bare monoclinic ZrO2(-111), surface Zr atom (bonded to 6 O, and to Xe of the adsorbate; 1.2 Å below the adsorbate-free surface's top heavy atom) beside reacted XeF2 (split into Xe (on Zr) and 2 × F (on Zr)), coverage 0.75 per nm² / HSE06 ΔSCF on r2SCAN+rVV10 geometries (remark: its lab check passed, but had no case like this; its calibration, in a metal, may not carry over; other products may be lower; less sure for a transition metal in a compound) / EB(Zr 3d5/2) (adsorbate-free surface E_vac = 0, calibrated to one experimental line) 186.89 eV